With DFT-r2SCAN, we obtain for an O atom (bonded to 3 In and 1 Ga; 3.81 Å from the defect) at an O vacancy (charge +2; the missing O was bonded to 2 In, 1 Ga and 1 Zn; nearest metals Zn at 2.0 Å, In at 2.4 Å, Ga at 2.6 Å, In at 2.8 Å and Zn at 3.2 Å) in a-InGaZnO4 obtained at a quenching rate of 3 K ps⁻¹ (remark: such values missed their lab check; a learned potential made the glass) an electric quadrupole coupling constant C_Q of the O-17 nucleus of 2.34 MHz and an asymmetry parameter of the nuclear quadrupole interaction of 0.57.